Computed values

HSE gives Sn on the Y site (Sn_{Y}) in C-type yttrium oxide (6-coordinate Y site, mean Y–O bond length 2.28 Å, spin-only moments 0 μB (charge -1) and 1 μB (charge -2)) (remark: one charge is never the lowest (negative U); such energies were too low in their lab check) a vertical photoionization energy for electron emission from charge state -2 of 1.70 eV.
RPBE//r²SCAN+rVV10 predicts that the etch step *RuF4 + *F → RuF5(g) (the Ru is an adatom, and takes F from the terrace) on Ru(10-10) with 1.1 F per nm² on its terrace (0.92 nm² cell) (remark: not checked against measurements; its electronic state is in doubt; other bonds change too; r2SCAN+rVV10's magnetism here may be an artefact; the open-shell product is less sure) has a ΔEr for forming the separated products of 4.29 eV, an energy of the desorbed gaseous product relative to its adsorbed state of 4.25 eV and a product desorption energy from the most stable adsorption geometry found of 4.11 eV.